Within r2SCAN+rVV10, the (11-20) surface of ScCuOS (R-3m) (5.4 Å film) is found to have an ionization potential of 4.36 eV. The (11-20) surface plane of Li2S (P63/mmc, hexagonal) (thickness t = 5.8 Å) was studied in LAK, where its ionization potential equals 5.34 eV. An ultrathin sheet of HfZrSnSe6 (R3, rhombohedral) (2 layers thick) was studied in HSE06+D3, where its ionization potential equals 6.40 eV. Within AM05, the (101) surface plane of CsHS (I4/m, tetragonal) (thickness t = 6.0 Å) is found to have an ionization potential of 4.03 eV. Within r²SCAN, the (100) surface of CaLa2ThN4 (I4/mmm) (5.1 Å film) is found to have an ionization potential of 2.64 eV. The (010) surface plane of ordered Mg0.25Cd0.75S0.5Te0.5 (Cm, monoclinic) (thickness t = 6.5 Å) was studied in HSE, where its ionization potential equals 6.09 eV. The (010) surface plane of ordered In0.4Ga0.2Al0.4As (Imm2, orthorhombic) (thickness t = 6.2 Å) was studied in HISS+SOC, where its ionization potential equals 5.63 eV. The (100) surface plane of Cs2AuMnBr6 (I4/mmm, tetragonal) (thickness t = 3.9 Å) was studied in GGA-PBEsol, where its ionization potential equals 5.95 eV.